A Zn atom (bonded to 4 O; 2.34 Å from the defect) at an O vacancy holding one H (charge -1; as H on metal; the missing O was bonded to 1 In and 2 Ga; nearest metals Ga at 1.5 Å, Zn at 1.6 Å, Zn at 2.3 Å, Ga at 2.5 Å and Ga at 3.0 Å) in amorphous InGaZnO4 (a-InGaZnO4) was studied in HSE06 on r2SCAN geometries (remark: such values missed their lab check; a learned potential made the glass; metals trap two of the electrons, and in HSE06 such forms are almost never as stable as charge +1; the sign means little, as η is near 1), where its quadrupole coupling C_Q of ⁶⁷Zn equals 30.1 MHz.
A Zn atom (bonded to 4 O at 1.89 to 2.20 Å) in gallium zinc oxide (amorphous, 1 Ga per 5 Zn) (quenched structure 2, no defects) was studied in r2SCAN with semicore states (remark: such values missed their lab check; a learned potential made the glass), where its quadrupole coupling C_Q of ⁶⁷Zn equals 22.0 MHz.
A Zn atom (bonded to 4 O; 3.19 Å from the defect) (the higher in coupling of 2 such) at an O vacancy holding two H (charge 0; as two H on metals; the missing O was bonded to 2 In and 1 Ga; nearest metals Ga at 1.8 Å, In at 2.1 Å, Zn at 3.0 Å, In at 3.2 Å and Zn at 3.4 Å) in amorphous In-Ga-Zn-O (In:Ga:Zn = 5:1:6) was studied in HSE06 on r2SCAN geometries (remark: such values missed their lab check; a learned potential made the glass; includes a lasting rearrangement of the glass), where its quadrupole coupling C_Q of ⁶⁷Zn equals -18.4 MHz.
A Zn atom (with a share of the trapped electrons; neighbours O at 1.94, 1.97 and 1.99 Å; nearest metal Ga at 2.49 Å; 2.74 Å from the defect) at interstitial H (charge -1; as a hydroxyl; nearest metals Ga at 2.5 Å, Ga at 2.5 Å, Zn at 2.6 Å, Zn at 2.7 Å and Ga at 3.1 Å) in gallium zinc oxide (amorphous, 2 Ga per 1 Zn) was studied in LAK on r2SCAN geometries (remark: such values missed their lab check; a learned potential made the glass; metals trap two of the electrons, and in HSE06 such forms are almost never as stable as charge +1; includes a lasting rearrangement of the glass), where its quadrupole coupling C_Q of ⁶⁷Zn equals 11.8 MHz and its field-gradient asymmetry η equals 0.42.
Within LAK on r2SCAN geometries, a Zn atom (bonded to 5 O; 3.34 Å from the defect) at an O vacancy holding one H (charge -1; as H on metal; the missing O was bonded to 2 In and 2 Zn; nearest metals Zn at 1.9 Å, Zn at 2.0 Å, In at 2.2 Å, In at 2.4 Å and Zn at 3.3 Å) in indium zinc oxide (amorphous, 1 In per 2 Zn) (remark: such values missed their lab check; a learned potential made the glass; it may ionize in a larger cell; metals trap two of the electrons, and in HSE06 such forms are almost never as stable as charge +1; the sign means little, as η is near 1) is found to have a quadrupole coupling C_Q of ⁶⁷Zn of 18.3 MHz.
A Zn atom (bonded to 5 O; 3.99 Å from the defect) at interstitial H (charge -1; as a hydroxyl; nearest metals Zn at 2.6 Å, Zn at 2.6 Å, Ga at 2.6 Å, Ga at 2.6 Å and In at 2.9 Å) in amorphous In-Ga-Zn-O (In:Ga:Zn = 1:1:2) was studied in HSE06 on r2SCAN geometries (remark: such values missed their lab check; a learned potential made the glass; metals trap two of the electrons, and in HSE06 such forms are almost never as stable as charge +1; includes a lasting rearrangement of the glass), where its quadrupole coupling C_Q of ⁶⁷Zn equals 23.1 MHz.
A Zn atom (bonded to 5 O; to 4 O without the defect; 3.78 Å from the defect) at interstitial H (charge -1; as H on metal; nearest metals Ga at 1.6 Å, Zn at 2.1 Å, In at 3.1 Å, Zn at 3.2 Å and In at 3.3 Å) in amorphous In-Ga-Zn-O (In:Ga:Zn = 3:1:2) was studied in LAK on r2SCAN geometries (remark: such values missed their lab check; a learned potential made the glass; usually not the lowest form at this charge; includes a lasting rearrangement of the glass), where its quadrupole coupling C_Q of ⁶⁷Zn equals 24.0 MHz.
Within LAK on r2SCAN geometries, a Zn atom (bonded to 4 O; 3.05 Å from the defect) at an O vacancy holding one H (charge -1; as H on metal; the missing O was bonded to 3 In and 1 Zn; nearest metals In at 2.0 Å, In at 2.1 Å, Zn at 2.3 Å, In at 2.5 Å and Zn at 3.3 Å) in amorphous In-Ga-Zn-O (In:Ga:Zn = 2:1:1) (remark: such values missed their lab check; a learned potential made the glass; it may ionize in a larger cell; metals trap two of the electrons, and in HSE06 such forms are almost never as stable as charge +1; includes a lasting rearrangement of the glass) is found to have a quadrupole coupling C_Q of ⁶⁷Zn of 24.0 MHz.